When the CHCHCH* fragmentation step giving C2H2* + CH* on an Ir(100) slab is calculated with rev-vdW-DF2 (remark: not checked against measurements), the reaction energy (each species adsorbed separately) is -0.63 eV.
When the reaction CH3C(CH)CH3* → CH3C(C)CH3* + H* on Al/Ru-terminated RuAl(110) is calculated with RPBE//rev-vdW-DF2 (remark: not checked against measurements), the reaction energy (each species adsorbed separately) is -0.52 eV.
We ran optB88-vdW//rev-vdW-DF2 on the reaction (MeCp)* → cyclo[C(CH2)CHCHCHCH]* + H* on Hf/N-terminated HfN(100) (remark: not checked against measurements) and found that its reaction energy (each species adsorbed separately) is -0.49 eV.
When the reaction Sn-O-H* + ZrCl4 → Sn-O-ZrCl3* + HCl (next cycle's ligand exchange; following O-H* + SnCl4 → O-SnCl3* + HCl and then O-SnCl3* + H2O → O-SnCl2(OH)* + HCl and then O-SnCl2(OH)* + H2O → O-SnCl(OH)2* + HCl and then O-SnCl(OH)2* + H2O → O-Sn(OH)3* + HCl; the grafted Sn is bonded to one O and one OH of the surface) on low-cristobalite SiO2(101) carrying 4.9 single (Q³) SiOH groups per 100 Å² (calculated in a cell of 1.63 square nanometers) is calculated with HSE06-D3(BJ)//r²SCAN+rVV10 (remark: not checked against measurements; the starting surface has a lower form), the reaction energy (from the separated reactants to the separated products) is -0.42 eV, the reaction energy (from the separated reactants to the separated products, at the best site found) is -0.67 eV, the reaction energy (from the separated reactants to the adsorbed products, before desorption) is -0.81 eV and the desorption energy of the gaseous product is 0.39 eV.
We ran r²SCAN+rVV10//rev-vdW-DF2 on HCOOH(ads) → CHOH(ads) + O(ads) on MeCp-covered Ru(0001) (1.9 MeCp/nm²) (1.59 nm² of surface per periodic cell) (remark: not checked against measurements; an adsorbed state may be short-lived) and found that its reaction energy (each species adsorbed separately) is -0.68 eV.
When the reaction O-H* + Ni(iPr-amd)2 → O-Ni(iPr-amd)* + HiPr-amd (first ligand exchange; iPr-amd = N,N'-diisopropylacetamidinato) on m-HfO2(-111) surface with mixed hydroxylation, 2.3 bridging and 2.3 terminal OH per nm² (cell cross-section 1.31 nm² parallel to the surface) is calculated with HSE06-D3(BJ)//r²SCAN+rVV10 (remark: not checked against measurements), the reaction energy (from the separated reactants to the separated products) is -1.31 eV, the reaction energy (from the separated reactants to the separated products, at the best site found) is -1.44 eV, the reaction energy (from the separated reactants to the adsorbed products, before desorption) is -1.88 eV and the desorption energy of the gaseous product is 0.57 eV.
We ran r²SCAN+rVV10 on the reaction Al-N + CH3OH → Al-OCH3 + H-N of one molecule with one Al-N bond in AlN (amorphous) (site-averaged over 3 representative bonds) (remark: this method missed its lab check on reaction energies; a learned potential made the glass; the search is unsure in glasses with a metal; many such bonds gave no path; at some sites the attacked bond doesn't fully break) and found that its reaction energy (from the free gas and the empty glass, negative if favourable) is 4.61 eV.
We ran r²SCAN on r²SCAN+rVV10 geometries on the reaction Si-Si + H2S → Si-SH + H-Si of one molecule with one Si-Si bond in hydrogenated amorphous silicon carbide (SiC:H) with 42% H (modelled as Si40C44H60) (at one 2.4 Å bond picked for a low transition state, with the attacked Si bonded to 3 C and 1 Si, and the leaving Si to 3 C and 1 Si at angles of 96°, 101° and 118° to the bond) (remark: the same calculation in r2SCAN+rVV10 missed its lab check on reaction energies; the glass is a bond-switching model; other bonds change too) and found that its reaction energy (from the free gas and the empty glass, negative if favourable) is 0.57 eV.
We ran RPBE//r²SCAN+rVV10 on the reaction MoO2Cl2 → MoO2Cl* + Cl* (dissociative adsorption) on O(2×1)/Mo(110) (θ = 0.50 ML, threefold hollow) (cell cross-section 1.12 nm² parallel to the surface) (remark: not checked against measurements; other bonds change too; the path was followed in a higher electronic state) and found that its reaction energy (from the separated reactants to the product) is -0.07 eV.
When the reaction Ge-Ge + H2 → Ge-H + H-Ge of one molecule with one Ge-Ge bond in amorphous GeSe (at one 2.7 Å bond picked for a low transition state, with the attacked Ge bonded to 3 Se and 1 Ge, and the leaving Ge to 2 Se and 2 Ge at angles of 101°, 113° and 127° to the bond) is calculated with PBE0-D3(BJ) on r²SCAN+rVV10 geometries (remark: the same calculation in r2SCAN+rVV10 missed its lab check on reaction energies; a learned potential made the glass; other bonds change too), the reaction energy (from the free gas and the empty glass, negative if favourable) is 0.29 eV.
When the reaction MoCl4* → MoCl3* + Cl* on Mo/Si-terminated tetragonal MoSi2(110) is calculated with rev-vdW-DF2 (remark: this method puts whole depositions too far uphill), the reaction energy (each species adsorbed separately) is 0.39 eV.
We ran rev-vdW-DF2 on cleavage of fluorine from surface-bound SiFCH3, with SiCH3 and F both staying adsorbed, on Mo5Si3(110) terminated by silicon (remark: not checked against measurements) and found that its reaction energy (each species adsorbed separately) is 0.29 eV.
When the reaction HfI4* + SiH3* → HfI3* + SiH3I* on Si-terminated HfSi(210) (axes b < c < a) is calculated with r²SCAN+rVV10//rev-vdW-DF2 (remark: this method puts whole depositions too far uphill), the reaction energy (each species adsorbed separately) is 0.26 eV.
We ran r²SCAN+rVV10//rev-vdW-DF2 on the bond scission of adsorbed CFO that gives CO* and F* on rhodium (100) (remark: not checked against measurements) and found that its reaction energy (each species adsorbed separately) is -0.80 eV.
When the dissociation C2H2* → CHC* + H* on the mixed Ru/Si-terminated RuSi(110) surface (CsCl structure) precovered with 9.3 SiCl per nm² (0.97 nm² of surface per periodic cell) is calculated with r²SCAN+rVV10//rev-vdW-DF2 (remark: not checked against measurements; the surface itself rearranges; the layer rearranges into a lower form than its reference; an adsorbed state may be short-lived; the layer has a lower arrangement that the search missed; the products may have a lower form, or attract), the reaction energy (each species adsorbed separately) is 1.41 eV.
We ran rev-vdW-DF2 on Al(CH3)ClI* → Al(CH3)I* + Cl* on η2-CuAl(001) (Al/Cu-terminated, axis convention b < c < a) (remark: this method puts whole depositions too far uphill) and found that its reaction energy (each species adsorbed separately) is 0.22 eV.
When the reaction O-H* + (O)2TiCl2* → (O)3TiCl* + HCl (later ligand exchange; following O-H* + TiCl4 → O-TiCl3* + HCl and then O-H* + O-TiCl3* → (O)2TiCl2* + HCl; the grafted Ti is bonded to two O and one OH of the surface) on hydroxylated α-Al2O3(0001), with 15.3 bridging OH per nm² (1.37 nm² cell) is calculated with r²SCAN+rVV10 (remark: not checked against measurements), the reaction energy (to the separated products) is 1.11 eV.
When cleavage of hydrogen from surface-bound AlH2(CH3), with AlH(CH3) and H both staying adsorbed, on NiAl(100) terminated by aluminum is calculated with optB88-vdW//rev-vdW-DF2 (remark: this method puts whole depositions too far uphill), the reaction energy (each species adsorbed separately) is -0.16 eV.
We ran r²SCAN+rVV10 on the reaction PHC(CH3)3* → PH* + H* + CH2C(CH3)2(g) (β-hydride elimination; the group's β H atom goes to a surface Ge atom that is two bonds from its site) at the two atoms of one dimer (Ge-PHC(CH3)3 and Ge-H) on otherwise clean Si(001)-2×1, with its top layer of Ge (2.36 nm² cell) (remark: not checked against measurements) and found that its reaction energy (to the separated products) is 1.58 eV, its reaction energy (to the adsorbed products, before desorption) is 1.12 eV and its desorption energy of the gaseous product is 0.46 eV.
When SiHCl3* → SiHCl2* + Cl* on I-precovered, Si-terminated Mo3Si(110) (5.9 I/nm²) (1.35 nm² of surface per periodic cell) is calculated with optB88-vdW//rev-vdW-DF2 (remark: not checked against measurements; an adsorbed state may be short-lived), the reaction energy (each species adsorbed separately) is 1.74 eV.
When cyclo[CH(SiI3)CHCHCHCH]* → cyclo[CH(SiI2)CHCHCHCH]* + I* on Co/Si-terminated CoSi2(110) is calculated with RPBE//rev-vdW-DF2 (remark: not checked against measurements), the reaction energy (each species adsorbed separately) is -0.94 eV.
We ran RPBE//rev-vdW-DF2 on the reaction ZrCpCl3* + Al(CH3)2Cl* → ZrCpCl2* + Al(CH3)2Cl2* on Al-terminated D023-ZrAl3(110) (remark: this method puts whole depositions too far uphill) and found that its reaction energy (each species adsorbed separately) is -0.51 eV.
We ran ωB97M-V//r²SCAN+rVV10 on the ligand transfer F* + AlCl(CH3)2 → Cl* + AlF(CH3)2, which hands Cl to a top Al atom (originally bonded to 5 F; already with 1 Cl in place of as many F) on fivefold-coordinated site on the α-AlF3 (01-12) surface (simulation cell with a 1.92 nm² cross-section parallel to the surface) (remark: not checked against measurements; other bonds change too; the ligand ends on another atom) and found that its reaction energy (from the most strongly bound state found to the separated products) is 2.82 eV.
We ran rev-vdW-DF2 on r²SCAN+rVV10 geometries on the reaction W-O + HF → W-F + H-O of one molecule with one W-O bond in amorphous WO3 (mean over 3 typical bonds) (remark: the same calculation in r2SCAN+rVV10 missed its lab check on reaction energies; a learned potential made the glass; its cells are open ones, with large voids; the search is unsure in glasses with a metal; at some sites the attacked bond doesn't fully break) and found that its reaction energy (from the free gas and the empty glass, negative if favourable) is 0.01 eV.
We ran rev-vdW-DF2 on the reaction Si2H6* → 2 SiH3* on Ni/Si-terminated NiSi(111) precovered with 8.6 CO per nm² (1.16 nm² of surface per periodic cell) (remark: not checked against measurements; the surface itself rearranges; the layer rearranges into a higher form than its reference, and a lower one may exist) and found that its reaction energy (each species adsorbed separately) is -0.59 eV.
When the etch step *GaF + HCl(g) → *GaF-Cl + H (on 1 N), where Cl is shared with Ga (HCl splitting its H-Cl bond) on GaN(0001) with 75 % F coverage relative to top-layer Ga (1.05 nm² cell, Ga site starting with one 1.77 Å bond to F and 1.95, 1.97 and 1.97 Å bonds to N) is calculated with rev-vdW-DF2//r²SCAN+rVV10 (remark: not checked against measurements; other bonds change too; the polar slab has an unscreened field), the reaction energy (from the separated reactants to the product) is -0.88 eV.
We ran RPBE//rev-vdW-DF2 on the reaction CHC* → CH* + C* on Sc/Si-terminated ScSi(010) (axes c < a < b) (remark: not checked against measurements) and found that its reaction energy (each species adsorbed separately) is 0.80 eV.
We ran rev-vdW-DF2 on r²SCAN+rVV10 geometries on the reaction P=O + HCl → P(Cl)-OH of one molecule with one P=O bond in Si28B6P4O75 model of BPSG with three B and two P for every 14 Si (site-averaged over 3 representative bonds) (remark: the same calculation in r2SCAN+rVV10 missed its lab check on reaction energies; the glass is a bond-switching model; many such bonds gave no path; at some sites it includes a lasting rearrangement of the glass) and found that its reaction energy (from the free gas and the empty glass, negative if favourable) is 0.77 eV.
We ran r²SCAN+rVV10 on the reaction NMe2* → NMe* + CH3* (ligand's decomposition on a metal; following HNMe2 → NMe2* + H) on bare Co(0001) (0.84 nm² cell) (remark: not checked against measurements) and found that its reaction energy is -0.41 eV and its reaction energy (to the product, at the best site found) is -0.72 eV.
We ran RPBE//rev-vdW-DF2 on SiH3SiH2* → SiH3* + SiH2* on Si/Ti-terminated Ti5Si3(0001) (remark: not checked against measurements; the program warned about an electronic state) and found that its reaction energy (each species adsorbed separately) is -0.76 eV.
We ran optB88-vdW//rev-vdW-DF2 on the elementary step Si3H8* → SiH3SiHSiH3* + H* on CoSi(100) (Co/Si termination, Cl precoverage 8.5 nm⁻²) (1.17 nm² of surface per periodic cell) (remark: not checked against measurements; the surface itself rearranges; it may split as it lands; the layer rearranges into a higher form than its reference, and a lower one may exist) and found that its reaction energy (each species adsorbed separately) is 0.90 eV.
When the bond scission of adsorbed Al(CH3)F2 that gives Al(CH3)F* and F* on platinum (111) is calculated with RPBE//rev-vdW-DF2 (remark: this method puts whole depositions too far uphill; a bond is so stretched that an adsorbate may be little more than its pieces), the reaction energy (each species adsorbed separately) is 1.51 eV.